Computed values

compound  space group  case  method  remark  result
amorphous In-Ga-Zn-O (In:Ga:Zn = 1:3:2)  -  O atom (bonded to 1 Ga and 3 Zn; to 1 Ga and 2 Zn without the defect; 2.69 Å from the defect) at an O vacancy (charge 0; the missing O was bonded to 1 In, 1 Ga and 1 Zn; nearest metals Zn at 1.5 Å, Ga at 1.6 Å, In at 2.5 Å, Ga at 3.1 Å and Ga at 3.1 Å)  r²SCAN  such values missed their lab check; a learned potential made the glass  quadrupole coupling C_Q of ¹⁷O 3.34 MHz; field-gradient asymmetry η 0.77
Si dangling bond with mixed back-bonding (two O, one Si) near SiO2-covered Si(110)  -  1.4 Å into the amorphous SiO2 from interface 1, total charge 0, reaction: Si-H → bare Si + H in a nearby bond  HSE06  one path at one site in one model; the bonds that change differ from those named; a lower spin state wasn't relaxed; this method missed its lab check  forward barrier 3.23 eV; reverse barrier 0.81 eV
PF3 adsorbed on Mo(110) precovered with 4.6 N per nm²  -  1.75 nm² cell  r2SCAN+rVV10//rev-vdW-DF2  the same calculation in rev-vdW-DF2 missed its lab check on clean surfaces; the search may have missed a lower arrangement of the layer; the clean surface's cell may differ in width  change in adsorption energy from the clean surface (positive if weaker) -0.05 eV
TiN  Fm-3m, #225  (9 -1 1) surface, unreconstructed, vicinal to (100), second lowest-energy edge termination in PBEsol at midway chemical potentials, whose least coordinated atom is Ti with 3 neighbours, with 0.5 fewer N atoms per period than the crystal and its terraces would have  RPBE on rescaled PBEsol geometries  not checked against measurements  work function 2.99 eV
H-terminated Si(100)-(2×1) (one H per dimer atom)  -  band of the Si-H stretch of SiH bonded to three Si (4 modes per cell) at the reacting site before the step Si-H* + RuCp2 → Si-Ru(C5H5)* + CpH, 1.2 nm² cell  PBEsol  not checked against measurements  infrared intensity (per cell, field normal to the surface) 55 km/mol
amorphous In-Ga-Zn-O (In:Ga:Zn = 2:1:2)  -  metal atom (of those within 4 Å) whose 1s level changes most at an O vacancy (charge +2)  r2SCAN ΔSCF  not checked against measurements; a learned potential made the glass; without the cell's charged background, about 0.2 eV higher per unit of positive charge; some sites include a lasting rearrangement of the glass  core-level Zn 2p binding-energy shift (relative to its element's mean in the defect-free film, lowest of 5 sites where that is Zn) -0.94 eV; core-level Zn 2p binding-energy shift (relative to its element's mean in the defect-free film, highest of 5 sites where that is Zn) 0.49 eV
anatase TiO2  I41/amd  C on Ti's site  r2SCAN with HSE06 band edges  such peaks were too low in GaN  emission peak if radiative (electron capture at charge +1) 1.67 eV
HfZrO4  Pc, #7  point defect Cu_Hf, polar orthorhombic phase, Hf and Zr in alternate (001) planes, charge -1, spin 1, about C1 symmetry, nucleus: Hf with 7 O at 2.03 to 2.32 Å, 3.71 Å from the atom with the most spin  PBEsol on HSE06 geometries  hardly checked against measurements for such a metal; the isotropic part lacks core polarization  isotropic ¹⁷⁷Hf hyperfine coupling a 2.77 MHz; axial ¹⁷⁷Hf hyperfine coupling b (A∥ = a + 2b) 0.76 MHz
amorphous In-Ga oxide (In:Ga = 1:1)  -  Ga atom (bonded to 5 O; 3.79 Å from the defect) at an O vacancy (charge 0; the missing O was bonded to 1 In and 2 Ga; nearest metals Ga at 1.6 Å, In at 1.6 Å, Ga at 2.7 Å, Ga at 3.0 Å and In at 3.2 Å)  r²SCAN  such values missed their lab check; a learned potential made the glass  quadrupole coupling C_Q of ⁷¹Ga -14.0 MHz; field-gradient asymmetry η 0.67
2H-WSe2:As (P63/mmc, 6.25% Se-site substitution, [As] = 2.0×10²¹ cm⁻³)  -  bulk layered crystal, periodic array of neutral dopants, at the undoped r2SCAN+rVV10 lattice, no spin-orbit coupling  r2SCAN on r2SCAN+rVV10 geometries  the same calculation in HSE06 missed its lab check  optical effective mass (undoped host with as many holes in rigid bands) 0.904 m_e; unscreened plasma energy (undoped host with as many holes in rigid bands) 1.75 eV
Y on the Hf sublattice paired with a missing O atom at the 180° ferroelectric domain wall on (010) in polar orthorhombic (Pca2₁) Hf0.5Zr0.5O2  -  with the tetragonal pattern kept and the polar layers in register, cations ordered in planes that alternate along c, charge +1, defect at (0, 0, 0) and (-0.25, -0.25, 0.25) of the non-polar parent's cell, 3-fold O site, one defect per 53 Å² of wall  HSE06 on r2SCAN+rVV10 geometries  not checked against measurements; uncorrected for its images' field, which can attract the wall  size of its energy difference between the two domains 0.046 eV
otherwise clean silicon(001)-2×1 with one germanium atom in the nearest like top site not bonded to the site  -  reaction H* + H* → H2(g) (recombinative desorption) at neighbouring atoms of two dimers in one row (Si-H and Si-H), 2.36 nm² cell  HSE06-D3(BJ)//r2SCAN+rVV10  not checked against measurements; a bare dimer is flat rather than buckled in some state; includes a rearrangement after desorption  desorption energy of the gaseous product -0.24 eV
RhAl  Pm-3m, #221  free-standing 0.42 nm thick (110) film, 2 atomic layers, 300 K, current along [1-10]  RPBE on rescaled r2SCAN geometries  not checked against measurements  ballistic conductance per width (Fermi level shifted by -0.2 eV) 4.90 G₀/nm; ballistic conductance per width (Fermi level shifted by -0.1 eV) 5.24 G₀/nm; ballistic conductance per width (Fermi level shifted by +0.1 eV) 6.02 G₀/nm; ballistic conductance per width (Fermi level shifted by +0.2 eV) 6.74 G₀/nm
one F atom replacing one O atom in amorphous In-Ga-Zn oxide (In:Ga:Zn atomic ratio 4:1:1)  -  at an O site originally bonded to In at 2.05 Å, In at 2.18 Å, In at 2.26 Å, In at 2.46 Å  r²SCAN  a learned potential made the glass; not checked against measurements; one site in one model; in a larger cell the conduction band may take its electrons  transition level below conduction band (+1/-1) -1.24 eV
wurtzite ZnO  P63mc  N on O's site next to a vacancy of O, charge +2, spin 1/2, about Cs symmetry, nucleus: O with 4 Zn at 1.96 to 2.00 Å, 3.17 Å from the atom with the most spin, mean of 2 alike  HSE06  -  isotropic ¹⁷O hyperfine coupling a -12.0 MHz; axial ¹⁷O hyperfine coupling b (A∥ = a + 2b) -8.38 MHz; quadrupole coupling eQVzz/h of ¹⁷O -0.87 MHz; field-gradient asymmetry η 0.14; net spin on the atom (in its Voronoi cell) 0.048 electrons; net s spin on the atom (in its PAW sphere) 0.002 electrons
supported Zn_6 cluster on bare m-HfO2(-111)  -  lowest form found, unreacted with the surface  rev-vdW-DF2  the same calculation in r2SCAN+rVV10 missed its lab check  binding energy per atom against isolated adatoms (positive if bound) 0.19 eV; energy to detach one atom as an isolated adatom 0.26 eV; energy per atom relative to the bulk metal 0.65 eV; binding energy per atom against free atoms (positive if bound) 0.45 eV; energy to split into adsorbed clusters of 4 and 2 atoms 0.57 eV; energy to split into adsorbed clusters of 3 and 3 atoms 0.52 eV
pristine rhodium (111) substrate  -  adsorbed atomic O, coverage 1.01 per nm²  r2SCAN on r2SCAN+rVV10 geometries  -  work function with the adsorbate 5.28 eV
Lu-substituted polar orthorhombic Hf0.5Zr0.5O2 with Lu on 6.25% of cation sites and 1.56% of the O sites vacant to compensate it  -  stress-free, one quasi-random Hf15Zr15Lu2O63 cell  r2SCAN+rVV10  -  effective coordination number of Lu 6.3; mean bond length of Lu 2.217 Å; effective coordination number of Hf 6.7; mean bond length of Hf 2.131 Å; effective coordination number of Zr 6.6; mean bond length of Zr 2.142 Å
N,N'-diisopropylacetamidine adsorbed on hydroxylated α-Al2O3(0001), with 15.3 bridging OH per nm²  -  coverage 0.73 per nm², intact  HSE06-D3//r2SCAN+rVV10  not checked against measurements  adsorption energy (negative if bound) -0.97 eV
gas-phase dissociative electron attachment e⁻ + TiCpCl3 → TiCpCl2 + Cl⁻  -  -  B2GP-PLYP-D3(BJ)//ωB97X-D3(BJ)  not checked against measurements  thermochemical threshold energy at 0 K 0.33 eV
GaMe3 adsorbed on fluorinated rutile SnO2(110), with 4.7 terminal F and 4.7 bridging F per nm²  -  coverage 0.78 per nm², reacted: split into GaCH3 (on F and O) and C2H6 (unbound), 2 Ga-C bonds opened and 1 C-C bond formed  RPBE-D3//r2SCAN+rVV10  not checked against measurements; electrons probably enter the slab's conduction band, so it's sensitive to the cell and method; depends on the slab's thickness; other products may be lower  reactive adsorption energy from the gas (negative if exothermic) -2.85 eV
zircon-type HfSiO4  -  point defect P_Si, net spin 0 μB at charge -1 and 1 μB at charge -2  HSE06  it has rearranged away from the named sites; one charge is never the lowest (negative U); from an extrapolated curve; such values missed their lab check  relaxation energy (charge -2, from the geometry of charge -1) 2.41 eV; Huang Rhys factor (charge -2, from the geometry of charge -1) 57
single Mo_Al defect 4.7 Å beneath the Al-terminated (001) surface of θ-CuAl2  -  -  BEEF-vdW on rescaled rev-vdW-DF2 geometries  the same calculation in rev-vdW-DF2 missed its lab check on pure metals  substitution energy (Mo taken from solid Mo, Al returned to solid Al) 0.62 eV
MgCl2(10-14)  -  reaction Mg(PMe3)* + PMe3(g) → Mg(PMe3)2* at a top Mg atom (originally bonded to 5 Cl), 1.56 nm² cell  RPBE//r2SCAN+rVV10  not checked against measurements; a state may be metastable  reaction energy of the ligand's uptake 0.69 eV